Calculated properties

Sr4Bi2S [Cmce] was studied in r2SCAN+SOC (remark: The undoped crystal's own electrons and holes change the coefficient by 10 μV/K or more up to 10¹⁸ per cm³ at 900 K, and the second set's often at heavier doping and lower temperature too. Those values hang on the gap, and on giving electrons and holes the same relaxation time. r2SCAN usually makes a gap too narrow. HSE06 gives these bands a gap of 0.62 eV), where its undoped Seebeck coefficient (300 K) equals -564 μV/K.